First-principles data

| Compound | Symmetry | Functional | Drude plasma energy ħΩ_p [eV] | Root-mean-square Fermi velocity [×10⁵ m/s] | Resistivity–mean free path product (ρλ) [×10⁻¹⁶ Ω m²] | Lowest free-carrier plasma energy [eV] | Maximum plasma energy ħω_p [eV] | Best-axis ρλ [×10⁻¹⁶ Ω m²] |
|---|---|---|---|---|---|---|---|---|
| MnNiIr2 | I-4m2 | r²SCAN | 3.59 | 2.35 | 11.4 | 2.88 | 3.90 | 10.1 |
| Ba₂Pd₆ZnGa | C2/m | r²SCAN | 3.63 | 6.14 | 23.4 | 3.16 | 4.04 | 18.9 |
| Ti6RhGe2 | P-62m | r²SCAN | 2.29 | 2.45 | 25.1 | 1.74 | 3.12 | 14.6 |
| NbCoPd | Cmcm | r²SCAN | 3.46 | 3.42 | 15.0 | 3.08 | 3.69 | 13.7 |
| La₂Y₃Ag₃ | Immm | r²SCAN | 3.27 | 3.07 | 15.1 | 2.70 | 3.65 | 13.0 |
| Sc2TiAlN | P4/mmm | r²SCAN | 3.06 | 3.44 | 18.6 | 2.96 | 3.26 | 16.0 |
| NbCoB₃ | Cmcm | r²SCAN | 3.87 | 4.34 | 15.2 | 3.20 | 4.55 | 11.1 |
| Ni₃In₂Sn | P6/mmm | r²SCAN | 5.02 | 5.12 | 11.8 | 3.63 | 7.02 | 7.11 |
| Fe₂CoPd₅ | Pbam | r²SCAN | 5.04 | 5.45 | 13.8 | 4.75 | 5.32 | 12.5 |
| HfMnAl2 | Cmcm | r²SCAN | 3.21 | 5.09 | 26.2 | 2.74 | 3.62 | 21.4 |
| Li3Pt2Si | I41/amd | r²SCAN | 4.75 | 6.62 | 15.3 | 3.59 | 5.23 | 12.9 |
| Ni₃PdSi₄ | P2₁/m | r²SCAN | 4.99 | 6.73 | 13.7 | 4.36 | 5.42 | 11.1 |